Simulation summary

| compound | symmetry | case | method | remark | result |
|---|---|---|---|---|---|
| wurtzite GaN | P63mc | Ca on Ga's site next to Mg on Ga's site, charge 0, spin 1, about C1 symmetry, nucleus: Ga with 4 N at 1.93 to 1.95 Å, 5.38 Å from the atom with the most spin | HSE06 | the isotropic part lacks core polarization | gallium-69 hyperfine parameter along the principal axis of weakest coupling -48.5 MHz; intermediate-magnitude principal value of the ⁶⁹Ga hyperfine tensor -50.6 MHz; principal value of A(⁶⁹Ga) with the greatest magnitude -51.6 MHz |
| all-amorphous SiO<sub>2</sub>-on-InGaZnO<sub>4</sub> stack | - | O atom (bonded to 2 Si at 1.60 to 1.63 Å with an angle of 158°; 4.6 Å from the defect's centre; 1.3 Å into the amorphous SiO2 from the interface) at an O vacancy with added F (charge +1; 5.7 Å into the amorphous SiO2 from the interface) in a stack | HSE06 ΔSCF | atoms' shifts narrowly missed their lab check; one small model of the interface; includes this model's interface dipole | ΔBE(O 1s) vs. the interior mean of defect-free amorphous InGaZnO<sub>4</sub> 1.61 eV |
| I substituting for one Si atom in the top layer of Si/Ti-terminated Ti<sub>5</sub>Si<sub>3</sub>(0001) | - | I displaced from the lattice site after relaxation | r2SCAN+rVV10 on rescaled rev-vdW-DF2 geometries | the same calculation in rev-vdW-DF2 missed its lab check on pure metals; the slab may have a lower magnetic state | incorporation energy of I in place of Si (I supplied by gaseous HI minus ½ H<sub>2</sub>, displaced atom going to crystalline Si) -1.15 eV |
| NiSi<sub>2</sub> | Fm-3m | single additional Pt atom, on a Ni site, having kicked out the Ni atom | RPBE | not checked against measurements; the real crystal may never be dilute in its defects | ΔE<sub>f</sub> relative to the most stable Pt site (Ni-rich limit set by E<sub>f</sub> = 0 for a native defect) 1.84 eV; ΔE<sub>f</sub> relative to the most stable Pt site (Si-rich limit set by E<sub>f</sub> = 0 for a native defect) 2.89 eV; E<sub>f</sub> − E<sub>f</sub>,min for Pt sites at mid-range chemical potentials 2.24 eV |
| amorphous In-Ga-Zn oxide (In:Ga:Zn = 3:2:1) | - | In atom (bonded to 6 O at 2.07 to 2.62 Å), defect-free, quenched sample 3 | r2SCAN with semicore states | such values missed their lab check, which had only other elements; a learned potential made the glass | ¹¹⁵In NMR quadrupolar coupling parameter C_Q 225 MHz |
| α-cristobalite SiO<sub>2</sub>(101) with 4.9 Q³ silanols/nm² | - | C atom (in C5H5FeO3; bonded to H, O and 2 C; one of 2 alike) of the adsorbed product of the step O-Fe(C5H5)* + O3 → O-Fe(C5H5O3)* (earlier: FeCp2 binds at O-H and loses Cp as CpH), adsorption density 0.61 nm⁻² | HSE06 ΔSCF on r2SCAN+rVV10 geometries | not checked against measurements; the product may have lower forms; less sure, as electrons probably drifted into a level that the hole pulls down | core-level C 1s binding-energy shift (relative to C bonded to H, 2 C and Fe in gaseous FeCp2) 2.05 eV |
| gas-phase oxygen atom transfer reaction IrCl3 + N2O → IrOCl3 + N2 | - | - | transition-state theory with Eckart tunneling on PW6B95-D3(BJ)//ωB97X-D3(BJ) | the same calculation in ωB97M-V missed its lab check on rates; needs a change of spin, so may be far slower; strong spin-orbit coupling is left out; a far lower saddle may exist | base-10 logarithm of the bimolecular rate constant in cm³ molecule⁻¹ s⁻¹ for the triplet path at 100 °C in the high-pressure limit -20.8; base-10 logarithm of the bimolecular rate constant in cm³ molecule⁻¹ s⁻¹ for the triplet path at 200 °C in the high-pressure limit -19.2; base-10 logarithm of the bimolecular rate constant in cm³ molecule⁻¹ s⁻¹ for the triplet path at 300 °C in the high-pressure limit -18.0; base-10 logarithm of the bimolecular rate constant in cm³ molecule⁻¹ s⁻¹ for the triplet path at 400 °C in the high-pressure limit -17.2 |
| MoH2Cp2 adsorbed on Mo(110) | - | - | rev-vdW-DF2 | this method missed its lab check; an adsorbate's ring lies on the surface, and has nearly left its metal; some starts fell apart, so it may be short-lived | adsorption energy, with more negative values meaning stronger binding -4.62 eV; formation energy relative to Mo(s), CH<sub>4</sub>(g) and H<sub>2</sub>(g) 7.17 eV |
| amorphous GaZnO_x (Ga/Zn = 2/1) | - | Ga atom (neighbours O at 1.84, 1.84 and 1.93 Å; H at 1.55 Å; nearest metal Ga at 2.70 Å; 1.55 Å from the defect) at an O vacancy with one H 3.4 Å away (charge +1; as H on metal; the missing O was bonded to 2 Ga and 1 Zn; the metals nearest to the vacant site are Ga at 1.7 Å, Ga at 2.0 Å, Zn at 2.1 Å, Ga at 3.3 Å and Zn at 3.4 Å) | LAK on r2SCAN geometries | such values missed their lab check; a learned potential made the glass; the sign means little, as η is near 1 | ⁷¹Ga NMR quadrupolar coupling parameter C_Q -28.1 MHz; EFG asymmetry parameter η 0.90 |
| single H adatom on the W(100) surface | - | - | r2SCAN+rVV10 | the slab's magnetism may be an artefact | nearest-neighbour distance to W at the preferred adsorption site 1.91 Å; vertical adatom height in the most favourable adsorption site, referenced to the clean surface's outermost atom 1.43 Å; net Bader charge at the lowest-energy adsorption site -0.49 e; absolute Hirshfeld spin moment of the adatom at its most stable site 0.00 μ_B |
| NTa | P-6m2 | freestanding 1.3 nm thick membrane with (0001) surface orientation, made, 9 atomic layers, Ta-terminated on both sides, ordered H adlayer of 6.7 atoms/nm² on the top surface | r²SCAN | a slightly lower magnetic state may exist | N(E<sub>F</sub>) per atom of the conductor 0.208 states/(eV atom) |
| diamond cubic Si | Fd-3m | In on Si's site next to interstitial Ni, net spin 1 μB at charge 0 and 0 μB at charge -1, in a metastable form at charge 0 | HISS | such values missed their lab check | relaxation energy in charge state 0, from the equilibrium geometry of charge state -1 0.48 eV; relaxation energy in charge state -1, from the equilibrium geometry of charge state 0 0.47 eV |
| interstitial O atom near the interface of an Al<sub>2</sub>O<sub>3</sub> layer on Si(001) | - | 5.2 Å into the amorphous Al2O3 from interface 2, the lower (001) face of Si against Al2O3, bonded to 2 Al + 1 O at charge 0, bonded to 3 Al at charge -2 | r²SCAN | one site in one model; shallow levels aren't counted; its depth differs with its charge | stable charge state throughout the Si band gap -2 e |
| amorphous In-Ga-Zn oxide (In:Ga:Zn = 1:2:1) | - | Ga atom (bonded to 4 O at 1.80 to 1.89 Å) (the lower in coupling of 2 such), defect-free, quenched sample 5 | LAK on r2SCAN geometries | such values missed their lab check; a learned potential made the glass | ⁷¹Ga NMR quadrupolar coupling parameter C_Q 17.5 MHz |
| AbC BaC-stacked SnSSe on ZrSe<sub>2</sub>, with SnSSe ordered Se-Sn-S from the bottom | - | site order bottom to top, uppercase = anion, coherently strained layers | HSE06 on r2SCAN+rVV10 geometries | not checked against measurements | theoretical band gap E<sub>g</sub> 1.01 eV |
| zinc blende Si<sub>0.5</sub>Ge<sub>0.5</sub> | F-43m | Nb<sub>Si</sub> center, ordered phase of the alloy, minimum-energy defect configuration at each q | r²SCAN | not checked against measurements | charge-state transition level (0/1−) referenced to the VBM 0.24 eV; pressure dependence of the (0/-1) level above E<sub>V</sub>, d(E<sub>T</sub> − E<sub>V</sub>)/dP 2 meV/GPa; pressure derivative of the (0/-1) level depth below the conduction-band minimum -19 meV/GPa |
| oxygen atom transfer between Co(CH<sub>2</sub>CHCH<sub>2</sub>)(CO)<sub>2</sub> and N<sub>2</sub>O to give CoO(CH<sub>2</sub>CHCH<sub>2</sub>)(CO)<sub>2</sub> and N<sub>2</sub> in the gas phase | - | - | r2SCAN-D4//ωB97X-D3(BJ) (ωB97X-V for some structures) | the same calculation in ωB97M-V missed its lab check on activation energies; spin-contaminated; a far lower saddle may exist | enthalpic barrier at 298 K from infinitely separated reactants along the singlet reaction path 124.0 kJ mol⁻¹ |
| SiI<sub>3</sub>N(CH<sub>3</sub>)<sub>2</sub> on a C54 TiSi<sub>2</sub>(131) surface terminated by both Si and Ti atoms (indexed with a < b < c) | - | - | r2SCAN+rVV10//rev-vdW-DF2 | the same calculation in rev-vdW-DF2 missed its lab check on binding energies; an adsorbed state has a lower form, perhaps behind a barrier; some starts fell apart, so it may be short-lived | harmonic free energy of adsorption at 10 Pa and 200 °C -0.35 eV; harmonic free energy of adsorption at 10 Pa and 300 °C -0.07 eV; harmonic free energy of adsorption at 10 Pa and 400 °C 0.21 eV |
| bare Rh(111) | - | Si atom (bonded to H and 3 Cl) of intact adsorbed SiHCl3, coverage 1.01 per nm² | PBEsol ΔSCF on r2SCAN+rVV10 geometries | its lab check passed, but had no case like this; at best metastable, as a reacted form is lower | Si 2p3/2 binding energy (referenced to the Fermi level, calibrated to one measured line) 102.75 eV |
| the reaction Ru(C2H5)Cp(CO)2* + O* → Ru(C2H4)Cp(CO)2* + OH* on Ru(10-11) | - | - | harmonic transition-state theory on r2SCAN+rVV10//rev-vdW-DF2 | the same calculation in rev-vdW-DF2 missed its lab check on barriers; the barrier may be far too high, as the path may not begin at the reactant's lowest pose; only an estimate, as no saddle converged; further bonds break past the saddle | log10 k<sub>fwd</sub> (s⁻¹ per site, unit coverages) at 200 °C 0.7; log10 k<sub>fwd</sub> (s⁻¹ per site, unit coverages) at 300 °C 2.8; log10 k<sub>fwd</sub> (s⁻¹ per site, unit coverages) at 400 °C 4.3 |
| amorphous Ga<sub>2</sub>O<sub>3</sub> (a-Ga<sub>2</sub>O<sub>3</sub>) | - | Ga atom (with a share of the trapped electrons; neighbours O at 1.92, 2.01, 2.01 and 2.11 Å; nearest metal Ga at 2.46 Å; 3.34 Å from the defect) at interstitial H (charge -1; as a hydroxyl; nearest metals Ga at 2.5 Å, Ga at 2.6 Å, Ga at 3.1 Å, Ga at 3.1 Å and Ga at 3.2 Å) | r2SCAN ΔSCF | not checked against measurements; a learned potential made the glass; metals trap two of the electrons; includes a lasting rearrangement of the glass; without the cell's charged background, about 0.2 eV higher per unit of positive charge | ΔE<sub>B</sub>(Ga 2p) with respect to the pristine-film Ga average -1.01 eV |
| InAl7N8 | Cm | B on N's site, an ordered alloy, on the 2a site with 4 Al neighbours at a mean 1.94 Å | HSE06 | - | shortest B–N separation, defect charge +6 1.46 Å; B displacement from the ideal lattice site, charge state +6 2.28 Å |
| GaN in the flat-layer P6_3/mmc-type hexagonal structure (planarity imposed), with Zn on 16.7% and Ti on 16.7% of cation sites | - | on a wurtzite-phase (0001) template at -2% epitaxial strain, single quasirandom Ga<sub>32</sub>Zn<sub>8</sub>Ti<sub>8</sub>N<sub>48</sub> supercell | r2SCAN+rVV10 | - | mean Bader charge on Ga atoms 1.68 e; mean Bader charge on Zn atoms 1.11 e; mean Bader charge on Ti atoms 2.04 e; mean Bader charge on N atoms -1.64 e |
| one lead atom on free-standing monolayer 1H-WS<sub>2</sub> with oxygen in place of one sulfur of the upper face | - | adsorbed from above, 81-atom sheet supercell | r2SCAN+rVV10 | - | absolute HOMO level on the vacuum scale, atom side -4.19 eV; absolute LUMO level on the vacuum scale, atom side -3.88 eV |